Simulation summary

With r2SCAN ΔSCF on r2SCAN+rVV10 geometries, we obtain for a C atom (bonded to O and 2 C, and to Ru of the surface; C-O 1.39 Å, C-C 1.46 to 1.51 Å, C-surface Ru 2.32 Å; one of 2 alike) of intact adsorbed Ru(acac)3 on uncovered (0001) face of ruthenium (areal coverage of 0.63 per square nanometer) (remark: its lab check passed, but had no case like this; partly dissociated, with a bond stretched by over 18%) a core-level C 1s binding energy (from the Fermi level, calibrated to one measured line) of 285.20 eV.
Calculations on a C atom (in C5H5Ru; bonded to H, 2 C and Ru; one of 5 alike) of the adsorbed product of the step RuCp2 → Ru(C5H5)* + C5H5* on bare Al(111) (coverage 0.91 per nm²) with r2SCAN ΔSCF on r2SCAN+rVV10 geometries (remark: its lab check passed, but had no case like this; the product may have lower forms) yield a core-level C 1s binding energy (from the Fermi level, calibrated to one measured line) of 284.69 eV.
With HSE06 ΔSCF on r2SCAN+rVV10 geometries, we obtain for a C atom (bonded to 2 H and 2 C; one of 2 alike) of intact adsorbed Mg(EtCp)2 on hydroxylated α-Al2O3(0001), with 15.3 bridging OH per nm² (coverage 0.73 per nm²) (remark: its lab check passed, but had no case like this; partly dissociated, with a bond stretched by over 18%) a core-level C 1s binding energy (from the vacuum level of the adsorbate-free surface, calibrated to one measured line) of 288.16 eV.
With PBEsol ΔSCF on r2SCAN+rVV10 geometries, we obtain for a C atom (bonded to 3 C) of intact adsorbed Ru(EtCp)2 on bare cubic TaN(100), distorted (coverage 0.65 per nm²) (remark: its lab check passed, but had no case like this; the thin slab distorts; the surface is metastable, as it has a lower form; a lower magnetic state wasn't used; partly dissociated, with a bond stretched by over 18%; the slab is probably too thin, so it may be 0.4 eV off; a bond of the surface opens) a core-level C 1s binding energy (from the Fermi level, calibrated to one measured line) of 284.28 eV.
With r2SCAN ΔSCF on r2SCAN+rVV10 geometries, we obtain for a C atom (bonded to 3 H and C) of intact adsorbed acetic acid on pristine (101̄0) facet of β-phase Si₃N₄ (areal coverage of 0.76 per square nanometer) (remark: its lab check passed, but had no case like this; at best metastable, as a reacted form is lower; a bond of the surface opens) a core-level C 1s binding energy (from the vacuum level of the adsorbate-free surface, calibrated to one measured line) of 289.93 eV.
With RPBE ΔSCF on r2SCAN+rVV10 geometries, we obtain for a C atom (bonded to 3 H and Al; one of 2 alike) of intact adsorbed AlHMe2 on clean TiN(100) (areal coverage of 0.86 per square nanometer) (remark: its lab check passed, but had no case like this; the hole is probably overscreened in this small cell) a core-level C 1s binding energy (from the Fermi level, calibrated to one measured line) of 284.58 eV.
Calculations on a C atom (in C2H5; bonded to 2 H and C, and to Pd of the surface; one of 2 alike) of reacted AlEt3 (split into C2H5Al (on Pd) and 2 × C2H5 (on Pd)) on bare Pd(111) (coverage 0.95 per nm²) with PBEsol ΔSCF on r2SCAN+rVV10 geometries (remark: its lab check passed, but had no case like this; other products may be lower) yield a core-level C 1s binding energy (from the Fermi level, calibrated to one measured line) of 283.29 eV.
Calculations on a C atom (in C4H10O3P; bonded to 3 H and C) of reacted BuPO3H2 (split into C4H10O3P (on Hf) and H (on O)) on amorphous HfO2 with 6.7 OH per nm² (coverage 0.42 per nm²) with PBEsol ΔSCF on r2SCAN+rVV10 geometries (remark: its lab check passed, but had no case like this; one small patch, and a learned potential made the glass; other products may be lower) yield a core-level C 1s binding energy (from the vacuum level of the adsorbate-free surface, calibrated to one measured line) of 289.53 eV.
Calculations on an added C atom (bonded to 6 Ti at 2.05 to 2.10 Å; 1.1 Å into the electrode from the electrode's outer plane that the polarization points towards) at C on N's site (1.1 Å into the electrode from the electrode's outer plane that the polarization points towards) in a stack of orthorhombic Hf0.5Zr0.5O2 between TiN(111) electrodes with 5.6 more O per nm² with PBEsol ΔSCF on r2SCAN geometries (remark: atoms' shifts narrowly missed their lab check; one small model of the interface; the oxide has a head-to-head domain wall) yield a core-level C 1s binding energy (from the Fermi level, calibrated to one measured line) of 282.79 eV.
Calculations on a C atom (in C4H10AlO; bonded to 3 H and C; one of 2 alike) of the adsorbed product of the step O-H* + AlMe2(OiPr) → O-AlMe(OiPr)* + CH4 on hydroxylated wurtzite ZnO(101̄0) with 3.0 terminal OH, 3.0 bridging OH and 3.0 H₂O per nm² (areal coverage of 0.75 per square nanometer) with r2SCAN ΔSCF on r2SCAN+rVV10 geometries (remark: its lab check passed, but had no case like this; the product may have lower forms) yield a core-level C 1s binding energy (from the vacuum level of the adsorbate-free surface, calibrated to one measured line) of 289.33 eV.
Calculations on a C atom (in a molecule with no bond to the surface; bonded to 2 H, N and C) of intact adsorbed BuNH2 on trimethylsilylated α-cristobalite SiO₂(101) (2.4 OSiMe3/nm², 2.4 OH/nm²) (areal coverage of 0.61 per square nanometer) with PBEsol ΔSCF on r2SCAN+rVV10 geometries (remark: its lab check passed, but had no case like this; one of several forms of this termination) yield a core-level C 1s binding energy (from the vacuum level of the adsorbate-free surface, calibrated to one measured line) of 290.51 eV.
Calculations on a C atom (bonded to 3 H and C) of intact adsorbed BuNH2 on OH-terminated anatase TiO₂(001) (4.7 terminal OH nm⁻²) (areal coverage of 0.78 per square nanometer) with r2SCAN ΔSCF on r2SCAN+rVV10 geometries (remark: the real surface's full reconstruction is left out; at best metastable, as a reacted form is lower) yield a core-level C 1s binding energy (from the vacuum level of the adsorbate-free surface, calibrated to one measured line) of 290.24 eV.
With r2SCAN ΔSCF on r2SCAN+rVV10 geometries, we obtain for a C atom (in C3H9Si; bonded to 3 H and Si; C-Si 1.87 Å) of reacted SiMe3Cl (split into C3H9Si (on O) and Cl (on Zr)) on monoclinic ZrO₂(001) after fluorination, with 7.5 F atoms/nm² in bridge sites (areal coverage of 0.93 per square nanometer) (remark: its lab check passed, but had no case like this; other products may be lower) a core-level C 1s binding energy (from the vacuum level of the adsorbate-free surface, calibrated to one measured line) of 289.52 eV.
Calculations on a C atom (in C2H5S; bonded to 2 H, C and S) of reacted EtSH (split into C2H5S (on Ti) and H (on Ti)) on bare Ti(0001) (coverage 0.84 per nm²) with RPBE ΔSCF on r2SCAN+rVV10 geometries (remark: its lab check passed, but had no case like this; other products may be lower) yield a core-level C 1s binding energy (from the Fermi level, calibrated to one measured line) of 285.04 eV.
With RPBE ΔSCF on r2SCAN+rVV10 geometries, we obtain for a C atom (bonded to 2 H, C and S) of intact adsorbed HexSH on uncovered (111) face of copper (areal coverage of 0.67 per square nanometer) (remark: its lab check passed, but had no case like this) a core-level C 1s binding energy (from the Fermi level, calibrated to one measured line) of 285.36 eV.
With PBEsol ΔSCF on r2SCAN+rVV10 geometries, we obtain for a C atom (in C5H2F5O2; bonded to O and 2 C, and to N of the surface) of reacted hexafluoroacetylacetone (enol) (split into C5H2F5O2 (on Al and N) and F (on Al)) on clean AlN(101̄0) (areal coverage of 1.08 per square nanometer) (remark: its lab check passed, but had no case like this; other products may be lower) a core-level C 1s binding energy (from the vacuum level of the adsorbate-free surface, calibrated to one measured line) of 293.03 eV.